NiAs-type TiS by PET-OMat-S (machine-learned potential) => ΔE_f -1.45 eV per atom; vs experiment: formation enthalpy = -65 kcal/mol, or -1.41 eV/atom (298 K)
SnAg2MgS4 (space group I-4, tetragonal) by vdW-DF3-opt2 => harmonic average of the effective mass of holes over crystal directions 0.370 m₀